{"compound": "FePd₃B₄ (iron palladium boride)", "space_group": "Pmm2", "method": "DFT-PBEsol", "N(E) within ~0.2 eV of EF [states/eV per atom]": 0.402, "spin polarization near the Fermi level [%]": -34.02, "largest on-site spin moment [μB]": 1.250, "magneto-crystalline anisotropy energy per atom (positive values indicate an easy axis) [meV atom⁻¹]": -0.019, "uniaxial magnetocrystalline anisotropy constant Ku (positive for easy axis) [MJ/m³]": -0.325, "M_orb for the most magnetic atomic species [μB]": 0.016}
{"compound": "ZnBi₂O₆ (zinc bismuth oxide)", "space_group": "C2", "method": "DFT-PBEsol", "remark": "doubtful: the average over energy may be far from the value at the Fermi level itself, and can even change the other way", "N(E) within ~0.2 eV of EF [states/eV per atom]": 0.202}
{"compound": "WNi4", "space_group": "I4/m", "system": "-3% biaxial strain in the (110) plane", "method": "DFT-PBEsol", "N(E) within ~0.2 eV of EF [states/eV per atom]": 0.848, "energy relative to the unstrained structure [meV atom⁻¹]": 27.19, "average in-plane stress (tensile positive) [GPa]": -13.28}
{"compound": "Mn-Ta compound Mn₅Ta", "space_group": "P-62m", "method": "hybrid DFT (HSE06)", "N(E) within ~0.2 eV of EF [states/eV per atom]": 0.272, "spin polarization near the Fermi level [%]": 46.55, "largest on-site spin moment [μB]": 3.998}
{"compound": "Sr₂NbO₄ (strontium niobium oxide)", "space_group": "I4/mmm", "method": "rev-vdW-DF2", "N(E) within ~0.2 eV of EF [states/eV per atom]": 0.436}
{"compound": "CaRuPb2O6", "space_group": "R-3", "system": "+1.5% uniaxial strain along [1-100]", "method": "DFT-PBEsol", "N(E) within ~0.2 eV of EF [states/eV per atom]": 0.377, "spin polarization near the Fermi level [%]": 24.43, "largest on-site spin moment [μB]": 0.843, "energy relative to the unstrained structure [meV atom⁻¹]": 1.031, "axial stress under uniaxial loading (tensile positive) [GPa]": 1.610}
{"compound": "Hg₂Cd₂STe₃", "space_group": "Pmmm", "method": "DFT (LDA)", "N(E) within ~0.2 eV of EF [states/eV per atom]": 0.379}
{"compound": "CaRuCuSi₂ (calcium ruthenium copper silicide)", "space_group": "I-4m2", "method": "OFR2", "N(E) within ~0.2 eV of EF [states/eV per atom]": 0.544}
{"compound": "Fe-Co-Pd compound FeCo₂Pd", "space_group": "P4/mmm", "system": "fixed FeCo₂Ni cell", "method": "DFT-PBEsol", "remark": "doubtful", "N(E) within ~0.2 eV of EF [states/eV per atom]": 0.950, "spin polarization near the Fermi level [%]": -36.78}
{"compound": "Cr-Mn-Co compound CrMn₂Co", "space_group": "Fm-3m", "system": "+0.8% biaxial strain parallel to (110)", "method": "DFT (LDA)", "remark": "doubtful", "N(E) within ~0.2 eV of EF [states/eV per atom]": 0.617, "mean Fermi speed [10⁵ m/s]": 2.746, "spin polarization near the Fermi level [%]": 31.73, "largest on-site spin moment [μB]": 2.027, "magneto-crystalline anisotropy energy per atom (positive values indicate an easy axis) [meV atom⁻¹]": -0.002, "uniaxial magnetocrystalline anisotropy constant Ku (positive for easy axis) [MJ/m³]": -0.027}
{"compound": "WB₄ (tungsten boride)", "space_group": "Immm", "method": "TM", "N(E) within ~0.2 eV of EF [states/eV per atom]": 0.084}
{"compound": "MgPt2", "space_group": "Fd-3m", "method": "DFT (LDA)", "N(E) within ~0.2 eV of EF [states/eV per atom]": 0.674}
{"compound": "A15 Nb₃Al", "system": "under uniaxial strain of -0.5% in the [001] direction", "method": "r2SCAN+SOC", "N(E) within ~0.2 eV of EF [states/eV per atom]": 1.451, "energy relative to the unstrained structure [meV atom⁻¹]": -0.197, "axial stress under uniaxial loading (tensile positive) [GPa]": 0.045}
{"compound": "HfTiGe (hafnium titanium germanide)", "space_group": "P-62m", "system": "under uniaxial strain of +2% in the [11-20] direction", "method": "DFT-PBEsol", "N(E) within ~0.2 eV of EF [states/eV per atom]": 0.482, "energy relative to the unstrained structure [meV atom⁻¹]": 4.167, "axial stress under uniaxial loading (tensile positive) [GPa]": 3.961}
{"compound": "LaCrSi", "space_group": "P4/nmm", "method": "DFT-PBEsol", "N(E) within ~0.2 eV of EF [states/eV per atom]": 0.840, "spin polarization near the Fermi level [%]": -34.47, "largest on-site spin moment [μB]": 2.246}
{"compound": "Ti-Ni-Cu compound Ti₂Ni₃Cu₃", "space_group": "R32", "method": "TPSS", "N(E) within ~0.2 eV of EF [states/eV per atom]": 0.497}
{"compound": "Ti-Ga compound Ti₅Ga", "space_group": "Cmmm", "method": "vdW-DF3-opt1", "N(E) within ~0.2 eV of EF [states/eV per atom]": 1.301}
{"compound": "TiFe4In", "space_group": "F-43m", "method": "DFT-PBEsol", "remark": "doubtful", "N(E) within ~0.2 eV of EF [states/eV per atom]": 0.690, "spin polarization near the Fermi level [%]": 6.95, "G_VRH [GPa]": 88.83, "Hill Young's modulus EH [GPa]": 228.5, "elastic constant C11 [GPa]": 278.4, "elastic constant C12 [GPa]": 127.8}
{"compound": "Pd-Al compound Pd₇Al", "space_group": "I4/mmm", "system": "biaxially strained by +1.6% in the (001) plane, cell otherwise fixed", "method": "SCAN+rVV10", "N(E) within ~0.2 eV of EF [states/eV per atom]": 1.101}
{"compound": "PbCdS₂ (lead cadmium sulfide)", "space_group": "P4/mmm", "method": "DFT (LDA)", "N(E) within ~0.2 eV of EF [states/eV per atom]": 0.153, "mean Fermi speed [10⁵ m/s]": 6.995}
{"compound": "Fe-Ag-Ga compound Fe₂AgGa₃", "space_group": "P4/mmm", "system": "fixed Fe₂AgAl₃ cell", "method": "hybrid DFT (HSE06)", "N(E) within ~0.2 eV of EF [states/eV per atom]": 0.202, "spin polarization near the Fermi level [%]": 5.42, "largest on-site spin moment [μB]": 2.473}
{"compound": "Ag-Cu-Al compound Ag₂CuAl₅", "space_group": "Cmmm", "system": "-1.5% biaxial strain parallel to (010)", "method": "DFT (r2SCAN)", "N(E) within ~0.2 eV of EF [states/eV per atom]": 0.325, "energy relative to the unstrained structure [meV atom⁻¹]": 5.225, "average in-plane stress (tensile positive) [GPa]": -3.546}
{"compound": "GeS", "space_group": "Imma", "system": "external pressure of 3 GPa", "method": "vdW-DF-cx", "N(E) within ~0.2 eV of EF [states/eV per atom]": 0.075}
{"compound": "Au-In-Sn-Bi compound AuIn₂SnBi", "space_group": "P3m1", "method": "DFT (LDA)", "N(E) within ~0.2 eV of EF [states/eV per atom]": 0.480}
{"compound": "Fe-Ir-Al compound FeIr₄Al₃", "space_group": "P4/mmm", "method": "r2SCAN+SOC", "N(E) within ~0.2 eV of EF [states/eV per atom]": 0.356, "largest on-site spin moment [μB]": 3.379, "largest single-atom μ_orb (magnitude) [μB]": 0.038}
{"compound": "Mo₂TiTe₆ (molybdenum titanium telluride)", "space_group": "C2/m", "method": "TM", "N(E) within ~0.2 eV of EF [states/eV per atom]": 0.402}
{"compound": "In-Mn-Rh compound InMn₂Rh₃", "space_group": "P4/mmm", "system": "uniaxially strained by +1.6% along [001], zero transverse strain", "method": "EV93", "N(E) within ~0.2 eV of EF [states/eV per atom]": 0.663, "spin polarization near the Fermi level [%]": 70.22, "largest on-site spin moment [μB]": 3.559}
{"compound": "Nb5Ag", "space_group": "Cmmm", "system": "-1.6% uniaxial strain along [001]", "method": "DFT (r2SCAN)", "N(E) within ~0.2 eV of EF [states/eV per atom]": 0.920, "energy relative to the unstrained structure [meV atom⁻¹]": 2.605, "axial stress under uniaxial loading (tensile positive) [GPa]": -2.787}
{"compound": "LiCoN (lithium cobalt nitride)", "space_group": "Pmn2₁", "system": "+4.5% biaxial strain parallel to (010)", "method": "DFT (r2SCAN)", "N(E) within ~0.2 eV of EF [states/eV per atom]": 0.576, "energy relative to the unstrained structure [meV atom⁻¹]": 22.56, "average in-plane stress (tensile positive) [GPa]": 8.092}
{"compound": "Pt-Au-Ag-In compound PtAu₂AgIn₂", "space_group": "R3m", "method": "BLYP", "N(E) within ~0.2 eV of EF [states/eV per atom]": 0.385}
{"compound": "V₄ZnAlC₂ (vanadium zinc aluminum carbide)", "space_group": "P-6m2", "system": "under uniaxial strain of +1% in the [1-100] direction", "method": "HISS", "N(E) within ~0.2 eV of EF [states/eV per atom]": 0.458, "energy relative to the unstrained structure [meV atom⁻¹]": 1.123, "axial stress under uniaxial loading (tensile positive) [GPa]": 2.840}
{"compound": "Co-Sn compound CoSn₂", "space_group": "I4/mcm", "system": "under uniaxial strain of +3% in the [100] direction", "method": "DFT (r2SCAN)", "N(E) within ~0.2 eV of EF [states/eV per atom]": 0.446, "energy relative to the unstrained structure [meV atom⁻¹]": 9.641, "axial stress under uniaxial loading (tensile positive) [GPa]": 5.680}